rev-vdW-DF2 run on pristine AlN(101̄0), ordered monolayer of the carboxylic acid C12H25NO2 (R-COOH → RCOO* + H*, R = 11-aminoundecyl, H* on a surface anion), Γ = 2.59 molecules nm⁻², 2/cell finished: number of gauche defects in the tails = 0 per cell, mean molecule–substrate bond count = 2 per molecule, bond length ⟨r(O_mol–Al_surf)⟩ = 1.88 Å
rev-vdW-DF2 run on pristine NiAl(110), ordered monolayer of the thiol C12H23F3S (R-SH → RS* + ½ H2, R = 12,12,12-trifluorododecyl), Γ = 2.89 molecules nm⁻², 1/cell finished: number of gauche defects in the tails = 0 per cell, mean molecule–substrate bond count = 2 per molecule, S–Ni adsorption bond length (S of the molecule, Ni of the surface) = 2.28 Å, S–Al adsorption bond length (S of the molecule, Al of the surface) = 2.37 Å
rev-vdW-DF2 run on bare SnO₂(110) in the rutile structure, ordered monolayer of the thiol C11H24OS (R-SH → RS* + H*, R = 11-hydroxyundecyl, H* on a surface anion), Γ = 2.33 molecules nm⁻², 1/cell (remark: sensitive to the slab's thickness) finished: number of gauche defects in the tails = 0 per cell, mean molecule–substrate bond count = 1 per molecule, S–Sn adsorption bond length (S of the molecule, Sn of the surface) = 2.51 Å
rev-vdW-DF2 run on bare m-ZrO₂(001) surface, ordered monolayer of the alcohol C4H10O (R-OH → RO* + H*, R = butyl, H* on a surface anion), Γ = 2.48 molecules nm⁻², 2/cell finished: number of gauche defects in the tails = 0 per cell, mean molecule–substrate bond count = 2 per molecule, bond length ⟨r(O_mol–Zr_surf)⟩ = 2.17 Å
rev-vdW-DF2 run on clean gold (111) surface, ordered monolayer of the amine C12H27N (R-NH2 → RNH2*, R = dodecyl), Γ = 5.49 molecules nm⁻², 2/cell (remark: without the herringbone reconstruction; not every molecule is bonded to the surface) finished: number of gauche defects in the tails = 0 per cell, mean molecule–substrate bond count = 0.5 per molecule, N–Au adsorption bond length (N of the molecule, Au of the surface) = 2.36 Å
rev-vdW-DF2 run on bare Pd(111), ordered monolayer of the phosphonic acid C12H27O3P (R-PO(OH)2 → RPO3H* + ½ H2, R = dodecyl), 5.09 molecules per nm², 1 per cell (remark: r2SCAN+rVV10's magnetism here may be an artefact) finished: number of gauche defects in the tails = 0 per cell, mean molecule–substrate bond count = 2 per molecule, bond length ⟨r(O_mol–Pd_surf)⟩ = 2.13 Å
rev-vdW-DF2 run on clean nickel (111) surface, ordered monolayer of the alkyne C20H38 (R-C≡CH → RCC* + ½ H2, R = octadecyl), Γ = 4.81 molecules nm⁻², 1/cell finished: number of gauche defects in the tails = 0 per cell, mean molecule–substrate bond count = 6 per molecule, bond length ⟨r(C_mol–Ni_surf)⟩ = 1.97 Å
rev-vdW-DF2 run on H-passivated diamond(111) surface, with every outermost C atom capped by one H, ordered monolayer of the alkyne C6H10 (C-H* + R-C≡CH → C-CH=CHR*, R = butyl), Γ = 3.65 molecules nm⁻², 1/cell finished: number of gauche defects in the tails = 0 per cell, mean molecule–substrate bond count = 1 per molecule, bond length from the molecule's C to the surface's C = 1.53 Å
rev-vdW-DF2 run on bare Co(0001), ordered monolayer of the alkyne C20H38 (R-C≡CH → RCC* + ½ H2, R = octadecyl), 5.44 molecules per nm², 2 per cell finished: number of gauche defects in the tails = 0 per cell, mean molecule–substrate bond count = 6 per molecule, bond length ⟨r(C_mol–Co_surf)⟩ = 2.02 Å
rev-vdW-DF2 run on bare TiO₂(110) in the rutile structure, ordered monolayer of the sulfonic acid C12H26O3S (R-SO3H → RSO3* + H*, R = dodecyl, H* on a surface anion), Γ = 2.61 molecules nm⁻², 1/cell (remark: sensitive to the slab's thickness) finished: number of gauche defects in the tails = 0 per cell, mean molecule–substrate bond count = 2 per molecule, bond length ⟨r(O_mol–Ti_surf)⟩ = 2.08 Å